Task: estimate the PET-OMat-S (machine-learned potential) result for PbCd2Te3 (Cc) (remark: doubtful: it relaxed to a cell whose proportions differ from the given one's by over 8%).
Answer: B_0 28 GPa

Task: estimate the DFT (PBEsol) result for ZrOsIrAl intermetallic (F-43m).
Answer: B_0 238 GPa

Task: estimate the HSE06 hybrid DFT result for ZrRu4Ga3 intermetallic (P4/mmm).
Answer: B_0 221 GPa

Task: estimate the PET-OMAD-S (machine-learned potential) result for Ti4AgAl3 intermetallic (Pmmm).
Answer: B_0 111 GPa